First-principles data

BeZnS2 [I-42d], neutral Zn vacancy, 32-atom cell by r²SCAN => total magnetization of the cell 1.998 Bohr magnetons, maximum spin magnetic moment on a single atom 0.304 Bohr magnetons
ScZrPSe [R3m], neutral Se vacancy, 52-atom cell, from the pure elements by GGA-PBEsol => defect formation energy 4.03 eV
MgLa2SnO6 [R-3], (11-20) surface plane, 8.5 Å thin film by MACE-MPA-0 (machine-learned potential) => surface energy γ 1.01 J/m²
Hf5Ga2C3 [C2/m], neutral gallium vacancy, 30-atom supercell, elemental reference states by GGA-PBEsol => defect formation energy 2.94 eV
Co3Ag3Cu [R3m], gold atom occupying a silver lattice site (site 2 of 3), x_Au = 16.7% by GGA-PBEsol => lattice constant a 2.681 Å, c-axis lattice parameter 45.47 Å, ⟨d_NN⟩ (dopant site, 12-fold coordination) 2.691 Å, ΔV_atom/V_atom 0.590 %
ordered Cs0.5Rb0.5CdSb [P-3m1], tin atom occupying an antimony lattice site, 1-in-8 replacement by PET-OMat-S (machine-learned potential) => ΔE_sub 0.98 eV
In4NP3 [P3m1], neutral P vacancy (site 1 of 3), 32-atom cell, from the pure elements by GGA-PBEsol => defect formation energy 1.98 eV
Al8C3N4 [R-3m], chlorine atom occupying a nitrogen lattice site (site 2 of 2), 1-in-12 replacement by vdW-DF-cx => DOS near E_F (about ±0.4 eV) 0.122 states/eV per atom